Calculated properties

cubic thallium platinum chloride Tl2PtCl6 [No. 225]
functional: r2SCAN+rVV10 shifted to the HSE06 gap
long-wavelength refractive index: 2.16
optical permittivity ε_opt: 4.68
589 nm refractive index: 2.26
direct optical absorption onset E_onset at 1 μm⁻¹: 3.44 eV
calculated excess of the optical onset over the energy gap: 0.87 eV
direct optical absorption onset E_onset at 10 μm⁻¹: 3.77 eV

trigonal Ca6N3I2Br [No. 164]
functional: r2SCAN shifted to the HSE06 gap
long-wavelength refractive index: 2.18
optical permittivity ε_opt: 4.77
589 nm refractive index: 2.29
Δn(λ → ∞): 0.046
birefringence value (Δn) at λ = 589 nm: 0.052
Abbe's number: 15

rhombohedral Ti4GeP6O24 [No. 146]
functional: r2SCAN+U shifted to the HSE06 gap
long-wavelength refractive index: 1.84
optical permittivity ε_opt: 3.39
589 nm refractive index: 1.90
Δn(λ → ∞): 0.009
birefringence value (Δn) at λ = 589 nm: 0.010
Abbe's number: 22

CaMg(HAsO4)2·2H2O [P-1]
functional: r2SCAN+rVV10 shifted to the HSE06 gap
long-wavelength refractive index: 1.62
optical permittivity ε_opt: 2.61
589 nm refractive index: 1.63
Δn(λ → ∞): 0.024
birefringence value (Δn) at λ = 589 nm: 0.024
Abbe's number: 63

orthorhombic FrSiH3 [No. 62]
functional: r2SCAN shifted to the HSE06 gap
long-wavelength refractive index: 1.86
optical permittivity ε_opt: 3.46
589 nm refractive index: 1.96
Δn(λ → ∞): 0.029
birefringence value (Δn) at λ = 589 nm: 0.033
Abbe's number: 9.8

triclinic silver manganese fluoride AgMnF6 [No. 2]
functional: r2SCAN+U shifted to the HSE06 gap
long-wavelength refractive index: 1.81
optical permittivity ε_opt: 3.28
589 nm refractive index: 1.89
Δn(λ → ∞): 0.145
birefringence value (Δn) at λ = 589 nm: 0.168
direct optical absorption onset E_onset at 1 μm⁻¹: 2.46 eV

tetragonal PdRb2Cl2F4 [No. 139]
functional: r2SCAN shifted to the HSE06 gap
long-wavelength refractive index: 1.81
optical permittivity ε_opt: 3.29
589 nm refractive index: 1.90
Δn(λ → ∞): 0.333
birefringence value (Δn) at λ = 589 nm: 0.442
Abbe's number: 12

SrCa2ZnSe4 [Cmcm]
functional: r2SCAN+rVV10 shifted to the HSE06 gap
long-wavelength refractive index: 2.32
optical permittivity ε_opt: 5.39
589 nm refractive index: 2.45
Δn(λ → ∞): 0.030
birefringence value (Δn) at λ = 589 nm: 0.029
Abbe's number: 13

monoclinic cesium gallium selenide Cs3GaSe3 [No. 14]
functional: r2SCAN+rVV10 shifted to the HSE06 gap
long-wavelength refractive index: 2.06
optical permittivity ε_opt: 4.23
589 nm refractive index: 2.15
Δn(λ → ∞): 0.045
birefringence value (Δn) at λ = 589 nm: 0.055
Abbe's number: 15

LiTaOsSn [F-43m]
functional: r2SCAN shifted to the HSE06 gap
long-wavelength refractive index: 4.23
optical permittivity ε_opt: 17.9
589 nm refractive index: 6.47
direct optical absorption onset E_onset at 1 μm⁻¹: 2.12 eV
calculated excess of the optical onset over the energy gap: 0.90 eV
direct optical absorption onset E_onset at 10 μm⁻¹: 2.14 eV

monoclinic CsNbO8P2 [No. 14]
functional: r2SCAN shifted to the HSE06 gap
long-wavelength refractive index: 1.65
optical permittivity ε_opt: 2.73
589 nm refractive index: 1.67
Δn(λ → ∞): 0.044
birefringence value (Δn) at λ = 589 nm: 0.047
Abbe's number: 42

orthorhombic lanthanum titanium oxide La3Ti4O12 [No. 62]
functional: r2SCAN+U shifted to the HSE06 gap
long-wavelength refractive index: 3.47
optical permittivity ε_opt: 12.1
589 nm refractive index: 2.04
Δn(λ → ∞): 1.524
birefringence value (Δn) at λ = 589 nm: 0.247
direct optical absorption onset E_onset at 1 μm⁻¹: 0.50 eV